{"formula": "CaSrSi₄", "sg": "I4̄m2", "xc": "optB86b-vdW", "near-Fermi-level density of states (DOS, window half-width ≈ 0.2 eV) [states/eV per atom]": 0.277}
{"formula": "Hf4GaSnN2", "sg": "P-6m2", "xc": "PBEsol", "near-Fermi-level density of states (DOS, window half-width ≈ 0.2 eV) [states/eV per atom]": 0.386, "VRH shear modulus G [GPa]": 95.65, "Hill-averaged Young's modulus [GPa]": 240.8, "elastic stiffness constant C11 [GPa]": 281.2, "elastic stiffness constant C12 [GPa]": 94.12, "elastic stiffness constant C13 [GPa]": 119.7}
{"formula": "LaCa₅N₄(010) surface", "sg": "C2/m", "case": "3.6 Å thick layer", "xc": "r2SCAN+SOC", "near-Fermi-level density of states (DOS, window half-width ≈ 0.2 eV) [states/eV per atom]": 0.239}
{"formula": "Ga₃PdRh₂Sc₃", "sg": "P6̄2m", "xc": "HSE06", "remark": "doubtful", "near-Fermi-level density of states (DOS, window half-width ≈ 0.2 eV) [states/eV per atom]": 0.483}